Simulation summary

rutile stannic oxide [P42/mnm], oxygen-site phosphorus, charge state +3, off-site P (interstitial–vacancy-like), free-carrier scattering neglected, defect concentration 1×10²⁰ cm⁻³, directionally averaged
functional: PBEsol (partly with r²SCAN force constants) + T-matrix and Boltzmann transport
remark: the same calculation in r2SCAN missed its lab check on dopants that give free carriers; the defect's scattering is probably a little low
reduction of the lattice thermal conductivity at 300 K: 56 %
added thermal resistivity at 300 K: 33 m K/kW

hydroxylated wurtzite ZnO(10-10) with 3.0 singly coordinated (terminal) OH, 3.0 bridging OH and 3.0 H2O per nm², reaction O-H* + SiH(NMe2)3 → O-SiH(NMe2)2* + HNMe2 (first ligand exchange), surface cell area 1.34 nm²
functional: r²SCAN+rVV10
length of the new Si-O bond in the product: 1.67 Å